Crystal & Case & Theory & Remark & Result \\
\hline
clean 2×1 Si(001) with all top-layer sites occupied by germanium & reaction Si2H6(g) → SiH3* + SiH3* (dissociative adsorption; the two halves go to neighbouring atoms of two dimers in one row) at whichever two nearby dimer atoms give the lowest path (bare Ge and bare Ge), 2.36 nm² cell & transition-state theory on HSE06-D3(BJ)//r2SCAN+rVV10 & r2SCAN+rVV10 missed its lab check on barriers; a lower path may exist & log₁₀ of the first-order rate constant for reaction from the adsorbed state, in s⁻¹, at 800 °C 7.5; log₁₀ of the first-order rate constant for reaction from the adsorbed state, in s⁻¹, at 1000 °C 8.2 \\
α-cristobalite SiO$_{2}$(101) with 4.9 single Si-OH groups per nm² & reaction O-Si(nPr)(OMe)2* + H2O + H2O → O-Si(nPr)(OH)(OMe)* + MeOH + H2O (co-reactant's ligand exchange; following O-H* + Si(nPr)(OMe)3 → O-Si(nPr)(OMe)2* + MeOH; the grafted Si is bonded to one O of the surface), 1.63 nm² cell & transition-state theory on RPBE//r2SCAN+rVV10 & r2SCAN+rVV10 missed its lab check on barriers & log₁₀ of the first-order rate constant for reaction from the adsorbed state, in s⁻¹, at 100 °C -9.7; log₁₀ of the first-order rate constant for reaction from the adsorbed state, in s⁻¹, at 200 °C -5.3; log₁₀ of the first-order rate constant for reaction from the adsorbed state, in s⁻¹, at 300 °C -2.4; log₁₀ of the first-order rate constant for reaction from the adsorbed state, in s⁻¹, at 400 °C -0.3 \\
clean Si(001)-2×1 & reaction Si3H8(g) → SiH(SiH3)2* + H* (dissociative adsorption) at the two atoms of one dimer (bare Si and bare Si), 2.36 nm² cell & transition-state theory on r2SCAN+rVV10 & this method missed its lab check on barriers & log₁₀ of the first-order rate constant for reaction from the adsorbed state, in s⁻¹, at 800 °C 11.2; log₁₀ of the first-order rate constant for reaction from the adsorbed state, in s⁻¹, at 1000 °C 11.4 \\
Ir(111) with 1.0 O/nm² on the terrace & etch step *IrO2 + *O → IrO3(g) (the Ir is an adatom, and takes O from the terrace), 1.02 nm² cell & transition-state theory on RPBE//r2SCAN+rVV10 & not checked against measurements; a higher saddle may lie on the way; the products lie above the transition state & lg(k/s⁻¹) for passage over the barrier at 25 °C -4.7; lg(k/s⁻¹) for passage over the barrier at 250 °C 2.8; lg(k/s⁻¹) for passage over the barrier at 600 °C 6.8 \\
amorphous Ta$_{2}$O$_{5}$ with an areal OH density of 4.7 groups/nm² & reaction O-HfCl3* + H2O → O-HfCl2(OH)* + HCl (co-reactant's ligand exchange; following O-H* + HfCl4 → O-HfCl3* + HCl; the grafted Hf is bonded to two O and one OH of the surface), 1.27 nm² cell & transition-state theory on RPBE//r2SCAN+rVV10 & r2SCAN+rVV10 missed its lab check on barriers; a lower path may exist; one patch of a glass that a learned potential made; other bonds change too; the barrier may be largely the molecule's release from another site; the products lie above the transition state & log₁₀ of the first-order rate constant for reaction from the adsorbed state, in s⁻¹, at 300 °C 7.6; log₁₀ of the first-order rate constant for reaction from the adsorbed state, in s⁻¹, at 400 °C 8.4 \\
GaN (0001) (otherwise H-covered, in-plane strain: −3.0%) & reaction NH2* + H* → NH3(g) (recombinative desorption) at two neighbouring top atoms (Ga-NH2 and Ga-H), H on three top atoms in four, 0.99 nm² cell & transition-state theory on rev-vdW-DF2//r2SCAN+rVV10 & r2SCAN+rVV10 missed its lab check on barriers; the products lie above the transition state; the surface rearranged as it relaxed & log10[k(700 °C)/s⁻¹] 5.9; log10[k(900 °C)/s⁻¹] 7.3; log10[k(1100 °C)/s⁻¹] 8.3 \\
beta-Si$_{3}$N$_{4}$ (0001) surface bearing 6.0 NH$_{2}$ and 6.0 NH per nm² & etch step (*N)SiF3 + H2O(g) + H2O(g) → *NH + H2O(g) + SiF3(OH)(g) (H2O breaking the last Si-N back bond, with a second H2O as the proton's relay; once the site has reacted with 2 HF; the site also has a dative bond), 1.50 nm² cell & transition-state theory on RPBE//r2SCAN+rVV10 & r2SCAN+rVV10 missed its lab check on barriers; a higher saddle may lie on the way; other bonds change too; the reference surface relaxed to a lower form & log10 of the first-order rate constant in s⁻¹ for reaction of the adsorbed reactant at 25 °C -10.5; log10 of the first-order rate constant in s⁻¹ for reaction of the adsorbed reactant at 250 °C -1.7 \\
Ru(0001) with 1.0 F/nm² on the terrace & etch step *RuF + *F → RuF2(g) (the Ru is an adatom, and takes F from the terrace), 1.01 nm² cell & transition-state theory on rev-vdW-DF2//r2SCAN+rVV10 & not checked against measurements; a higher saddle may lie on the way; the products lie above the transition state & lg(k/s⁻¹) for passage over the barrier at 25 °C 3.6; lg(k/s⁻¹) for passage over the barrier at 250 °C 7.5; lg(k/s⁻¹) for passage over the barrier at 600 °C 9.5 \\